RPBE//rev-vdW-DF2 gives a 1,3-cyclohexadiene overlayer on rhodium(100) (1.16 nm² cell, chd: 1,3-cyclohexadiene) (remark: not checked against measurements) an E_ads per adsorbate at 0.9 nm⁻² (average, negative = bound) of -1.02 eV, an E_ads per adsorbate at 1.7 nm⁻² (average, negative = bound) of -0.86 eV and an E_ads per adsorbate at 3.4 nm⁻² (average, negative = bound) of -0.02 eV. optB88-vdW//rev-vdW-DF2 gives the (110) facet of RuAl, Al/Ru-terminated, with adsorbed NO (lateral cell area: 1.01 nm²) (remark: not checked against measurements; lies above a mixture of thinner and denser layers in rev-vdW-DF2) an E_ads per adsorbate at 14.8 nm⁻² (average, negative = bound) of -1.78 eV.